We ran PBE0-D3(BJ) on r2SCAN+rVV10 geometries on the reaction B-O + HBr → B-Br + H-O of one molecule with one B-O bond in Si28B6P4O75 glass (a borophosphosilicate with Si, B and P in the atomic proportions 14:3:2) (at one 1.36 Å bond picked as typical, with the attacked B bonded to 3 O, and the leaving O to 1 B and 1 Si at an angle of 137° to the bond) (remark: not checked against measurements; the glass is a bond-switching model) and found that its ΔE(free molecule + empty glass → pre-reaction complex) is 0.15 eV.
We ran rev-vdW-DF2 on r2SCAN+rVV10 geometries on the reaction Zn-O + H2S → Zn-SH + H-O of one molecule with one Zn-O bond in InGaZnO4 glass (at one 1.97 Å bond picked for a low transition state and for a low product, with the attacked Zn bonded to 4 O, and the leaving O to 2 Zn and 2 In at angles of 84°, 113° and 166° to the bond) (remark: not checked against measurements; a learned potential made the glass; other bonds change too; the search is unsure in glasses with a metal) and found that its ΔE(free molecule + empty glass → pre-reaction complex) is 1.19 eV.
We ran r2SCAN on r2SCAN+rVV10 geometries on the reaction B-N + H2S → B-SH + H-N of one molecule with one B-N bond in non-crystalline sp² BN (at one 1.51 Å bond picked as typical, with the attacked B bonded to 3 N, and the leaving N to 3 B at angles of 102° and 125° to the bond) (remark: not checked against measurements; the glass is a bond-switching model) and found that its ΔE(free molecule + empty glass → pre-reaction complex) is 0.28 eV.
When the reaction Si-N + HCl → Si-Cl + H-N of one molecule with one Si-N bond in amorphous Si2N2O (at one 1.87 Å bond picked for a low product, with the attacked Si bonded to 1 O and 3 N, and the leaving N to 3 Si at angles of 89° and 153° to the bond) is calculated with PBE0-D3(BJ) on r2SCAN+rVV10 geometries (remark: not checked against measurements; a learned potential made the glass), the ΔE(free molecule + empty glass → pre-reaction complex) is 0.06 eV.
We ran r2SCAN+rVV10 on the reaction Si-O + H2 → Si-H + H-O of one molecule with one Si-O bond in amorphous MgSiO3 (at one 1.62 Å bond picked for a low product, with the attacked Si bonded to 4 O, and the leaving O to 1 Si and 2 Mg at angles of 91° and 170° to the bond) (remark: not checked against measurements; a learned potential made the glass; other bonds change too; the search is unsure in glasses with a metal) and found that its ΔE(free molecule + empty glass → pre-reaction complex) is 0.58 eV.
When the reaction B-C + CH3OH → B-OCH3 + H-C of one molecule with one B-C bond in Si28B24N54C8H10 model of amorphous SiBCN with 8 at.% hydrogen (at one 1.6 Å bond picked as typical, with the attacked B bonded to 2 N and 1 C, and the leaving C to 2 B and 2 Si at angles of 92°, 118° and 121° to the bond) is calculated with rev-vdW-DF2 on r2SCAN+rVV10 geometries (remark: not checked against measurements; the glass is a bond-switching model; other bonds change too; this glass's gap and easiest reactions may be those of defects), the ΔE(free molecule + empty glass → pre-reaction complex) is -0.89 eV.
We ran rev-vdW-DF2 on r2SCAN+rVV10 geometries on the reaction Al-N + H2 → Al-H + H-N of one molecule with one Al-N bond in Al3O3N glass (at one 1.85 Å bond picked as typical, with the attacked Al bonded to 2 O and 2 N, and the leaving N to 4 Al at angles of 85°, 107° and 125° to the bond) (remark: not checked against measurements; a learned potential made the glass; the search is unsure in glasses with a metal) and found that its ΔE(free molecule + empty glass → pre-reaction complex) is 1.53 eV.
We ran rev-vdW-DF2 on r2SCAN+rVV10 geometries on the reaction Sr-O + H2 → Sr-H + H-O of one molecule with one Sr-O bond in SrTiO3 glass (at one 2.47 Å bond picked for a low product, with the attacked Sr bonded to 8 O, and the leaving O to 1 Ti and 2 Sr at angles of 102° and 117° to the bond) (remark: not checked against measurements; a learned potential made the glass; other bonds change too; the search is unsure in glasses with a metal) and found that its ΔE(free molecule + empty glass → pre-reaction complex) is 0.38 eV.
We ran PBE0-D3(BJ) on r2SCAN+rVV10 geometries on the reaction Al-O + H2 → Al-H + H-O of one molecule with one Al-O bond in HfAl2O5 glass (at one 1.66 Å bond picked for a low transition state, with the attacked Al bonded to 4 O, and the leaving O to 2 Al at an angle of 139° to the bond) (remark: not checked against measurements; a learned potential made the glass; other bonds change too; the search is unsure in glasses with a metal) and found that its ΔE(free molecule + empty glass → pre-reaction complex) is 0.45 eV.
We ran r2SCAN on r2SCAN+rVV10 geometries on the reaction Si-O + CH3OH → Si-OCH3 + H-O of one molecule with one Si-O bond in Si40O40N18C10H14 model of amorphous SiOCN with 11 at.% hydrogen (at one 1.68 Å bond picked for a low product, with the attacked Si bonded to 2 O, 1 N and 1 C, and the leaving O to 2 Si at an angle of 153° to the bond) (remark: not checked against measurements; the glass is a bond-switching model) and found that its ΔE(free molecule + empty glass → pre-reaction complex) is -0.40 eV.
We ran rev-vdW-DF2 on r2SCAN+rVV10 geometries on the reaction La-O + H2 → La-H + H-O of one molecule with one La-O bond in LaAlO3 glass (at one 2.79 Å bond picked for a low transition state, with the attacked La bonded to 6 O, and the leaving O to 4 La at angles of 87°, 127° and 130° to the bond) (remark: not checked against measurements; a learned potential made the glass; the search is unsure in glasses with a metal) and found that its ΔE(free molecule + empty glass → pre-reaction complex) is 0.03 eV.
When the reaction Y-O + NH3 → Y-NH2 + H-O of one molecule with one Y-O bond in Y2Si2O7 glass (at one 2.37 Å bond picked as typical, with the attacked Y bonded to 7 O, and the leaving O to 1 Si and 2 Y at angles of 87° and 129° to the bond) is calculated with r2SCAN+rVV10 (remark: not checked against measurements; a learned potential made the glass; other bonds change too; the search is unsure in glasses with a metal), the ΔE(free molecule + empty glass → pre-reaction complex) is 1.75 eV.